formula  symmetry  functional  formation energy [eV per atom]
BaMgCdBr$_6$  P-31c  r2SCAN+rVV10  -1.71
Ra2FePuO6  Fm-3m  r2SCAN+U  -2.77
C$_{16}$H$_{11}$ClOSe  P-1  r2SCAN+rVV10  0.01
Cs2Li2PaSe4  C2/m  r2SCAN+rVV10  -1.61
TlCo$_2$SnCl$_8$  R-3  r2SCAN+U+rVV10  -1.01
Nd2Ni5B4  C2/m  r2SCAN meta-GGA  -0.49
C$_{14}$H$_{13}$NO$_4$S  P2$_1$  r2SCAN+rVV10  -0.24
Mn5CuAl6  Cmmm  r2SCAN meta-GGA  -0.30
CsInSnCl$_6$  P312  r2SCAN+rVV10  -1.56
Pd8AlSi2  C2/m  r2SCAN meta-GGA  -0.62
C$_5$H$_4$O$_2$S$_3$  P2$_1$/c  r2SCAN+rVV10  -0.11
Ti$_2$Cr$_4$Ga$_3$C$_3$  C2/c  r2SCAN meta-GGA  -0.40